Calculated properties

Task: estimate the rev-vdW-DF2//r2SCAN+rVV10 result for ZrI4 on α-cristobalite SiO2(101) with 4.9 single silanols per nm² (0.61 intact molecules per nm²) (remark: the same calculation in r2SCAN+rVV10 missed its lab check).
Answer: adsorption energy (negative if bound) -0.87 eV